* Li4Ba3Bi4 [Immm]: r2SCAN majority-minus-minority spin polarisation of the current 0.00 %, smallest unscreened plasma frequency for any polarisation direction 0.47 eV, plasma frequency maximized over polarization directions 1.80 eV, product of bulk resistivity and electron mean free path 127.1 10⁻¹⁶ Ω m², ρ0λ along the optimal transport axis 66.8 10⁻¹⁶ Ω m², ρλ along the worst axis 610.3 10⁻¹⁶ Ω m²
* MgGe(PO4)2 [C2/m]: r2SCAN total magnetic moment per atom 0.00 μ_B/atom